Calculated properties

| Crystal | Case | Theory | Remark | Result |
|---|---|---|---|---|
| free-standing (101) slab of polar orthorhombic (Pca21) ZrO2 with 8 cation layers | Ps along c, 2 × (OH⁻ on the + face, H⁺ on the − face) adsorbed per cell of area 37 Å² | r2SCAN+rVV10 | not checked against measurements; includes the effect of the field from its faces' net charge; the bare film is only metastable; it may have no barrier to the lower form; only metastable | energy change from the bare film (per pair of charges put on the faces, taking up H2O, negative if favorable) -2.326 eV |
| free-standing (001) slab of polar orthorhombic (Pca21) Hf0.5Zr0.5O2 with 4 cation layers | polarization along the c axis, alternating Hf/Zr layers, coverage of 2 H2O per 26 Å² on each surface | r2SCAN+rVV10 | this method missed its lab check; includes the effect of the field from its faces' net charge; it may have no barrier to the lower form; rough, as the bare film leaves this phase; only metastable | energy change from the bare film (per H2O taken up, negative if favorable) -1.451 eV |
| a free-standing (010) film of 6 cation layers cut from polar orthorhombic (Pca21) HfO2 | polar axis c, with 2 HCl taken up on each face per 26 Å² cell | HSE06 on r2SCAN+rVV10 geometries | not checked against measurements; the bare film is only metastable | energy change from the bare film (per HCl taken up, negative if favorable) -1.698 eV |